Simulation summary

We ran r2SCAN+rVV10 on a Cl atom (bonded to Ga of the surface; accepting an H bond from O) of reacted TaCl5 (split into Cl4Ta (on In and O) and Cl (on Ga)) on amorphous InGaZnO4 with a surface OH density of 6.9 nm⁻² (surface coverage 0.86 nm⁻²) (remark: one small patch, and a learned potential made the glass; the surface is metastable, as it has a lower form; other products may be lower) and found that its r(Cl_ads–Ga_surf) is 2.29 Å, its accepted H-bond length (H···acceptor, O donor) is 2.17 Å and its Δz above the uppermost heavy atom of the adsorbate-free surface is -0.8 Å.
We ran r2SCAN on Mn at the [1-210](10-12) STGB in hcp Ru (tilt axis [1-210], boundary plane (10-12)) (on the Ru site under the strongest compression, 1 solute/0.69 nm²) (remark: this method missed its lab check) and found that its energy of the segregated solute minus that of the solute on a substitutional site in bulk Ru is -0.38 eV.
When La3Pt3Bi4 [I-43d] (r2SCAN lattice parameters and atomic positions) is calculated with LAK + Boltzmann transport with a constant mean free path (remark: the same calculation in r2SCAN missed its lab check; without dispersion, so weakly bound layers or chains may lie too far apart), the Hall carrier concentration n_H at 295 K (from the magnitude of the mean R_H) is 2.15 ×10²² cm⁻³ and the Hall-effect mobility at 295 K per nm of carrier mean free path is 0.721 cm²/(V s).
We ran r2SCAN+rVV10 on an adsorbed Ta2 cluster on the basal plane of monolayer 1T-PtSe2 (lowest-energy configuration found, surface reaction allowed) (remark: an atom lies within the surface; it reacts with the surface, and a lower structure may well be missing) and found that its shortest Ta-Ta bond length in the cluster is 2.77 Å, its shortest bond length to surface Se is 2.42 Å, its Bader charge transfer from the cluster to the support (positive when the cluster loses electrons) is 3.33 e, its sum of the Hirshfeld spin moments of the cluster atoms is 0.0 μ_B and its adhesion energy of the cluster to the support, without cluster relaxation energy (positive = attractive) is 13.46 eV.
When the reaction CoO(Cp)* → Co(Cp)* + O* on Co(0001) is calculated with harmonic transition-state theory on r2SCAN+rVV10//rev-vdW-DF2 (remark: the same calculation in rev-vdW-DF2 missed its lab check on barriers; the barrier may be too low, as DFT didn't follow the whole path; the barrier may be far too high, as the path may not begin at the reactant's lowest pose), the log10 k_fwd (s⁻¹) at 200 °C is 5.1, the log10 k_fwd (s⁻¹) at 300 °C is 6.4, the log10 k_fwd (s⁻¹) at 400 °C is 7.3 and the 300 °C reverse rate constant per site at unit coverages, log10(k/s⁻¹) is 6.5.
We ran ωB97M-V//ωB97X-D3(BJ) on the gas-phase dissociative electron attachment e⁻ + Mo(dmae)2 → Mo(dmae)⁻ (rearranged) + dmae (dmae: 2-dimethylaminoethoxo) (remark: not checked against measurements; a ground state's spin is unsure) and found that its thermochemical threshold at 0 K is 4.65 eV.
We ran r2SCAN-D4//ωB97X-D3(BJ) on the gas-phase dissociative electron attachment e⁻ + In(vinyl)2 → In(vinyl) + C2H3⁻ (remark: not checked against measurements) and found that its thermochemical threshold at 0 K is 0.90 eV.
We ran r2SCAN+rVV10 on polar orthorhombic Hf0.5Zr0.5O2 with Ce substituting for 6.25% of the cations ((111) thin film, in-plane biaxial strain -1%, one Hf15Zr15Ce2O64 quasirandom supercell, homogeneous ferroelectric switching with the path passing through the tetragonal polymorph) and found that its volume per cation site at the transition state is 33.74 Å³ and its computed VBM–CBM gap (at the transition state) is 2.65 eV.